We ran r2SCAN+rVV10 on InSbSe (space group P2/m) and found that its bulk modulus is 29 GPa.